Calculated properties

Al5SbAs4 in Immm / DFT (PBEsol) / bulk modulus: 84 GPa